Computed values

| Compound | Case | Method | Remark | Length of the Si–O bond [Å] | Length of the Si–C bond [Å] | Δz above the uppermost heavy atom of the adsorbate-free surface [Å] |
|---|---|---|---|---|---|---|
| a-SiO2 (4.1 OH/nm²) | Si atom (in a molecule with no bond to the surface; bonded to O and 3 C) of intact adsorbed SiMe3(OMe), surface coverage 0.69 nm⁻² | r2SCAN+rVV10 | one small patch, and a learned potential made the glass; the surface is metastable, as it has a lower form | 1.69 | 1.86 | 0.1 |